First-principles data

[DFT (PBEsol)] Rb₂InBiBr₆ in R3, substitutional strontium on the rubidium site (Sr_Rb) (site 1 of 2), 1-in-6 replacement: substitution energy = -0.23 eV
[vdW-DF-cx] In₄Al₂P₅As in Pmm2, substitutional lead on the aluminum site (Pb_Al) (site 1 of 2), 1-in-4 replacement (remark: doubtful): net spin moment of the cell = 0.009 μB, largest spin moment on one atom = 0.002 μB
[PET-OMat-S (machine-learned potential)] MnFeCo₃PtNi₂ in P2/m: energy of formation = -0.08 eV per atom
[DFT-LDA] hexagonal tripotassium bismuthide in P6₃/mmc, (0001) surface plane, 5.4 Å thin film (remark: doubtful: it includes the strain energy of another functional's geometry): surface energy = 0.32 J/m²
[TM] TiPt₅ in Cmmm, (100) surface plane, 7.7 Å thin film: work function = 5.13 eV
[r2SCAN meta-GGA] cubic double perovskite barium zinc tungstate, substitutional vanadium on the tungsten site, 1-in-4 replacement: largest spin moment on one atom = 0.110 μB
[r2SCAN+SOC] ScAuGa in P6̄m2: density of states within about 0.4 eV of the Fermi level = 0.440 states/eV per atom
[DFT-LDA] Nb₂Mo₂S₃Se₅ in Cm, atomically thin sheet, 1-layer (remark: doubtful): ionization potential = 5.96 eV
[DFT-LDA] In₂S₃ (diindium trisulfide) in Cm, atomically thin sheet, 2 layers thick (remark: doubtful): ionization potential = 6.61 eV
[r2SCAN meta-GGA] Ba₃W₂O₉ in R3̄m, substitutional scandium on the barium site (Sc_Ba) (site 2 of 2), 1-in-6 replacement: mean distance from the doped site to its 12 nearest neighbours = 2.854 Å, change in volume per atom = -0.949 %
[HSE06 hybrid DFT] Pt₅SSe₄Te₅ in P3m1, neutral vacant selenium site (Va_Se) (site 2 of 4), 45-atom host supercell: density of states within about 0.4 eV of the Fermi level = 0.236 states/eV per atom
[r2SCAN meta-GGA] InGaSSe, substitutional lead on the gallium site (Pb_Ga) in a sheet, 1-in-9 replacement: lattice constant a = 3.859 Å, height between the outermost atoms = 5.224 Å, mean distance from the doped site to its 4 nearest neighbours = 2.840 Å, change in area per atom = 2.387 %